DFT results

According to r2SCAN+rVV10, NaBiHf2O6 (R3) has a computed width of the largest electronic gap close to E_F of 3.595 eV and a computed gap between the highest occupied and lowest unoccupied levels of 3.595 eV.
According to HSE06+D3, a free-standing 2D crystal of HfSn2S6 (P-31m, trigonal) (3 layers) has an ionization potential (IP) of 7.50 eV.
According to HSE, a (10-11) film of CoPt4 (about 7 Å thick ({733} on the underlying cubic axes), with Ni for the outermost Pt) has a DOS within ~0.2 eV of E_F of 0.461 states/eV per atom, a spin polarization near the Fermi level of -25.60 % and a maximum atom-resolved spin moment of 2.347 μB.
At the GGA-PBEsol level, a (010)-oriented surface of Pt3SSe3Te2 (Cm, monoclinic) (3.9 Å film) shows an EA of 4.56 eV.
According to BEEF-vdW, CaScInO4 (Cmc2_1, orthorhombic) (remark: doubtful: it includes the strain energy of another functional's geometry) has an E_mix (ref. CaSc2O4 and CaIn2O4, both Cmcm) of 16.05 meV/atom.
At the r2SCAN+D3(BJ)-ATM+SOC level, TaZrS4 (P2/m, monoclinic) shows a DOS within ~0.4 eV of E_F of 0.379 states/eV per atom.
According to r2SCAN+rVV10, a Hg_Al center in Ni5Al (P-62m, hexagonal) (1 in 6) has a DOS within ~0.4 eV of E_F of 1.064 states/eV per atom, a spin polarization near the Fermi level of -58.96 %, a total spin magnetic moment of the cell of 14.22 μB and a maximum atom-resolved spin moment of 0.598 μB.
At the GGA-PBEsol level, a Ga_Si center in Ni6BSi2 (P31m, trigonal) (1 in 6) shows a substitution energy E_sub of 0.85 eV.
According to BEEF-vdW, a sheet of ZrBrCl (R3m) (2 layers) has a hole conductivity effective mass (directional harmonic mean) of 0.476 m0.
According to GGA-PBEsol, a Fe_Co center in CoV (Pm-3m, cubic) (1 in 16) has a DOS within ~0.4 eV of E_F of 1.239 states/eV per atom, a spin polarization near the Fermi level of 41.74 %, a total spin magnetic moment of the cell of 28.41 μB and a maximum atom-resolved spin moment of 1.234 μB.
According to r²SCAN, a (001)-oriented surface of Al2VO5 (Cmcm, orthorhombic) (4.8 Å film) has an E_surf of 1.70 J/m2.
According to PET-MAD-S 1.6 (machine-learned potential), the (11-20) surface of In3GaTe4 (R-3m) (6.4 Å film) has an E_surf of 0.35 J/m2.
According to HSE, PuAl3 (R-3m, rhombohedral) (remark: not the ground state) has a DOS within ~0.4 eV of E_F of 0.309 states/eV per atom, a spin polarization near the Fermi level of -3.98 % and a maximum atom-resolved spin moment of 4.760 μB.
According to HSE, Ba3Pt4Zn7 (P-1, triclinic) has a DOS within ~0.4 eV of E_F of 0.355 states/eV per atom.
According to r²SCAN, Mg2Pb3GeSn2Se8 (C2/m, monoclinic) has a mass density of 6.433 g/cm^3, an average distance from each atom to its closest neighbor of 2.901 Å, a lattice parameter a of 14.47 Å, a cell length b of 8.367 Å, a length of lattice vector c of 8.401 Å and a conventional-cell β of 125.1 deg.
At the r2SCAN+SOC level, a La_Pd⁰ center in LaPdZnGe2 (I-4m2, tetragonal) (25-atom cell) (remark: doubtful: the average over energy may be far from the value at the Fermi level itself, and can even change the other way) shows a DOS within ~0.4 eV of E_F of 0.319 states/eV per atom.
At the HSE12 level, CrCoB (Fmmm, orthorhombic) shows a magnetic moment per atom of 0.70 μB per atom.
According to r²SCAN, a Zn_Si center in TaMn2Si (Fm-3m, cubic) (1 in 8) has a DOS within ~0.4 eV of E_F of 0.593 states/eV per atom, a spin polarization near the Fermi level of -93.95 %, a total spin magnetic moment of the cell of 10 μB and a maximum atom-resolved spin moment of 1.055 μB.
At the GAM level, TiAl3Cu (Cm, monoclinic) shows a computed bandgap energy of 0.00 eV.
At the HISS+SOC level, RaSnF6 (R-3, rhombohedral) shows an effective mass of electrons of 0.56 m0.
According to PET-OMat-S (machine-learned potential), BaMg2Ga6 (Immm, orthorhombic) (remark: without LO-TO splitting) has a top zone-centre optical mode of 288 cm-1.
According to DFT-LDA, the (0001) surface of Ag3Sn (P63/mmc) (7.1 Å film) (remark: doubtful: it includes the strain energy of another functional's geometry) has an E_surf of 0.97 J/m2.
At the HSE level, Sc3Ir2Cu (P4/mmm, tetragonal) shows a DOS within ~0.2 eV of E_F of 0.383 states/eV per atom.
According to r²SCAN, a (110)-oriented surface of FeZn2 (I4/mmm, tetragonal) (3.6 Å film) has an average distance from each atom to its closest neighbor of 2.499 Å, a film thickness (nucleus to nucleus) of 1.958 Å and a separation of the closest pair of atoms of 2.347 Å.
According to GGA-PBEsol, Ta2Mo2CN (P-3m1) has a DOS within ~0.2 eV of E_F of 0.532 states/eV per atom, an arithmetic mean of the Voigt and Reuss shear moduli of 126.2 GPa, a Hill-averaged Young's modulus of 328.6 GPa, a c11 of 442.6 GPa, a c12 of 170.4 GPa and a c13 of 201.4 GPa.
At the PBEsol+D3(BJ) level, a v_Bi⁰ center (site 1 of 2) in ordered Cs0.5Rb0.5MgBi (P4mm, tetragonal) (24-atom cell) (remark: doubtful) shows a total spin magnetic moment of the cell of 0.000 μB and a maximum atom-resolved spin moment of 0.000 μB.
According to PET-MAD-S 1.6 (machine-learned potential), Ti4CuBi2 (I4/mcm, tetragonal) has an arithmetic mean of the Voigt and Reuss shear moduli of 38.99 GPa, a Hill-averaged Young's modulus of 101.8 GPa, a c11 of 142.5 GPa, a c12 of 51.58 GPa, a c13 of 63.40 GPa and a c33 of 144.2 GPa.
At the GGA-PBEsol level, a (001)-oriented surface of Pt2Ni (I4_1/amd, tetragonal) (17.1 Å film) shows a magnetic moment per atom of 0.45 μB per atom.
According to GGA-PBEsol, ordered CdS0.4Se0.2Te0.4 (Cm, monoclinic) has a wavenumber of the lowest-lying optical phonon at the Brillouin zone centre (negative if imaginary) of 31.95 cm-1.
According to SevenNet-l3i5 (machine-learned potential), a neutral F interstitial in GaAl3As3Sb (Pmm2) (32-atom cell, from the pure elements) has a formation energy E_f of -3.32 eV.
At the HSE12 level, a (101)-oriented surface of Fr2PoCl4Br2 (I4/mmm, tetragonal) (12.4 Å film) shows an ionization potential (IP) of 7.12 eV.
At the LDA (VWN) level, B1 titanium carbide shows a DOS within ~0.4 eV of E_F of 0.168 states/eV per atom.